Computed values

- Zr5Zn4Al [P4/mmm]: OFR2 ΔHf -0.32 eV per atom
- SnH3Br [Cmc21]: PBEsol+D3(BJ) ΔHf -0.23 eV per atom
- Hg6S4SeTe [P3m1]: DFT (r2SCAN) cell length a 4.299 Å, unit-cell edge length c 21.17 Å, calculated density 7.538 g cm⁻³, average nearest-neighbour interatomic distance 2.601 Å, shortest Se–neighbor distance in the first coordination shell 2.661 Å, longest Se bond length in the first coordination shell 2.690 Å
- Li4HF3 [Pm-3m], uniaxially strained by +0.75% along [111]: TPSSh calculated direct band gap 8.298 eV
- TiBr2Cl [Amm2], constrained to the ZrBr2Cl lattice: rev-vdW-DF2 calculated energy gap 0.20 eV
- IrPtAg3Al5 [P4mm], on the lattice of IrPtNi3Al5: DFT-PBEsol density of electronic states g(E) within roughly 0.2 eV on either side of the Fermi level 0.296 states/eV per atom
- HfTa4Fe [C2/m]: DFT (r2SCAN) mean atomic volume 17.5 Å3/atom
- Y3Ni2Ag3 [P-62m]: PBEsol+DMFT largest persistent d-electron local moment in the paramagnet 0.039 μ_B, max. d-shell μ_inst 0.982 μ_B, effective mass enhancement 1.055
- RuFeCo4 [Pmmm]: PBEsol+DMFT largest persistent d-electron local moment in the paramagnet 1.394 μ_B, max. d-shell μ_inst 2.234 μ_B, effective mass enhancement 2.087
- La2SnBr2 [R-3m]: optPBE-vdW electron effective mass m* 0.39 m_e
- chalcopyrite AgGaS2 [I-42d], -1.6% biaxial strain in the (100) plane: DFT (r2SCAN) hole eff. mass (directional harmonic avg.) 0.546 m_e, strain energy per atom 2.374 meV per atom, mean biaxial stress (tension positive) -1.041 GPa
- NbCo3 [I4/mmm]: PET-OMat-S (machine-learned potential) compression modulus 193 GPa
- Ag2SiTe3 [Cm], +2.25% shear strain between [100] and [010]: hybrid DFT (HSE06) density of electronic states g(E) within roughly 0.4 eV on either side of the Fermi level 0.244 states/eV per atom
- Cs2CrBr6 [Fm-3m]: TPSS magnetization M 0.26 Bohr magnetons per atom
- HfZr2Pt2NiAl3 [Imm2]: HSE12s density of electronic states g(E) within roughly 0.4 eV on either side of the Fermi level 0.331 states/eV per atom
- Mn16PbGe [C2/m]: DFT-PBEsol density of electronic states g(E) within roughly 0.4 eV on either side of the Fermi level 1.224 states/eV per atom, GH 107.8 GPa, aggregate Young's modulus Y (VRH) 282.8 GPa, Hill-averaged Poisson ratio 0.312, vL (polycrystal) 6.438 km/s, aggregate shear-wave velocity VS 3.364 km/s
- InBiO2 [C2/c]: DFT (r2SCAN) ΔHf -1.30 eV per atom
- In6O3N2 [C2/m]: SevenNet-l3i5 (machine-learned potential) frequency of the lowest Γ-point optical mode (negative values denote imaginary frequencies) -118.3 cm-1
- ordered Hg0.4Zn0.6S [R3m], uniaxially strained by -3% along [1-100]: DFT-PBEsol strain energy per atom 4.006 meV per atom, uniaxial stress (tension positive) -1.854 GPa
- BeHgCuTe3 [Imm2]: DFT-PBEsol ΔHf -0.12 eV per atom
- Ir7RhNi2 [P3m1], uniaxially strained by +1.5% along [0001]: hybrid DFT (HSE06) calculated energy gap 0.00 eV
- Y4Hf3Si3O18 [Cm]: AM05 (remark: doubtful: it includes the strain energy of another functional's geometry) ΔHf -3.16 eV per atom
- FePt2Ga [I4/mmm], uniaxially strained by -2% along [001]: DFT-PBEsol magnetization M 0.82 Bohr magnetons per atom
- In2AlAs3 [Cmcm]: HLE17 density of electronic states g(E) within roughly 0.4 eV on either side of the Fermi level 0.471 states/eV per atom
- Ni7Cd [Fm-3m], constrained to the Ni7Zn lattice: PBEsol+DMFT largest persistent d-electron local moment in the paramagnet 0.242 μ_B, max. d-shell μ_inst 1.023 μ_B, effective mass enhancement 2.066
- K2PdHg2Cl8 [C2/m]: DFT (LDA) (remark: doubtful: it relaxed to a cell whose proportions differ from the given one's by over 8%) hole eff. mass (directional harmonic avg.) 1.567 m_e
- Ba2Mg4NiPt [Pm]: MACE-MPA-0 (machine-learned potential) mean atomic volume 26.9 Å3/atom
- PuB6 [P4/mmm]: DFT-PBEsol density of electronic states g(E) within roughly 0.4 eV on either side of the Fermi level 0.738 states/eV per atom, maximum local spin moment 4.935 μ_B, GH 101.4 GPa, aggregate Young's modulus Y (VRH) 255.3 GPa, C11 493.0 GPa, C12 20.69 GPa
- AuBiOSe [P4/nmm], constrained to the AgBiOSe lattice: HSE12 calculated energy gap 0.76 eV
- CaPtFeGe2 [I-4m2], constrained to the CaCuFeGe2 lattice: DFT-PBEsol average nearest-neighbour interatomic distance 2.552 Å, average distance from the Pt site to its 4 nearest neighbors 2.406 Å
- Y2RuZnC [P4/mmm], biaxial ε∥ = +2%, (100) plane: optPBE-vdW density of electronic states g(E) within roughly 0.2 eV on either side of the Fermi level 0.345 states/eV per atom, strain energy per atom 14.27 meV per atom, mean biaxial stress (tension positive) 5.720 GPa
- VMo2Se6 [P-31m]: BEEF-vdW mean atomic volume 22.2 Å3/atom